DFT results

crystal; system; method; remark; result
In-Ga-Zn oxide (amorphous, 5:1:3 metal atomic ratio); "In atom (with a share of the trapped electrons; neighbours O at 2.20, 2.22, 2.23 and 2.25 Å; nearest metal In at 2.91 Å; 1.82 Å from the defect) at an O vacancy with one H 2.5 Å away (charge -1; as H on metal; the missing O was bonded to 2 In, 1 Ga and 1 Zn; the metals nearest to the vacant site are In at 1.8 Å, In at 1.9 Å, In at 2.7 Å, In at 3.3 Å and Ga at 3.6 Å)"; r²SCAN; "such values missed their lab check, which had only other elements; a learned potential made the glass; it may ionize in a larger cell; metals trap two of the electrons, and in HSE06 such forms are almost never as stable as charge +1"; "¹¹⁵In quadrupole coupling C_Q (eQV_zz/h) 237 MHz; EFG tensor asymmetry 0.65"
amorphous Ta2O5; reaction Ta-O + HCl → Ta-Cl + H-O of one molecule with one Ta-O bond, at one 2.01 Å bond picked for a low transition state, with the attacked Ta bonded to 5 O, and the leaving O to 3 Ta at angles of 100° and 141° to the bond; r2SCAN+rVV10; "not checked against measurements; a learned potential made the glass; the search is unsure in glasses with a metal"; energy of the unreacted molecule adjacent to the bond vs. the isolated molecule and guest-free glass 0.01 eV
zircon (ZrSiO4); missing Si atom (V_Si), charge 0, spin 1, about C1 symmetry, nucleus: O with 1 O at 1.20 Å and 2 Zr at 2.46 to 2.68 Å, 1.2 Å from the atom with the most spin; HSE; "a lower, rearranged state exists; the state is in doubt"; net p-electron spin within the atom's projector augmented-wave sphere 0.659 electrons
pristine Ti(0001); "N atom (in H3N2; bonded to H and N, and to 3 Ti of the surface) of the adsorbed product of the step N2H4 → NHNH2* + H* (N2H4 dissociates at a bond to H), adsorbate coverage of 0.84 per nm²"; RPBE ΔSCF on r2SCAN+rVV10 geometries; "its lab check passed, but had no case like this; the product may have lower forms"; BE(N 1s) relative to the Fermi edge with single-line experimental calibration 399.16 eV